First-principles data

Ru2Al3 in I4/mmm, He trapped at a vacancy of Ru, He next to 9 Al and 5 Ru | r²SCAN (remark: not checked against measurements) | binding energy of interstitial helium to the vacancy excluding ZPE (positive for attraction): 2.75 eV | ZPE-corrected binding energy of interstitial helium to the vacancy (positive for attraction): 2.76 eV
Ta in P4_2/mnm, He bound to a monovacancy, the lowest of the inequivalent Ta sites, He next to 2 Ta | PBEsol on rescaled r²SCAN geometries (remark: not checked against measurements) | binding energy of interstitial helium to the vacancy excluding ZPE (positive for attraction): 1.41 eV | He–vacancy binding energy (relative to interstitial He, positive for attraction, with r2SCAN ZPE correction): 1.42 eV